DFT results

Formula	Space group	Method	Remark	Mixing energy relative to Sc₂Mn₃Al and Sc₂Co₃Al in the R3̄m structure [meV per atom]
monoclinic AlCoMn₂Sc₂	C2/m, monoclinic	r²SCAN	doubtful: it includes the strain energy of another functional's geometry	-64.77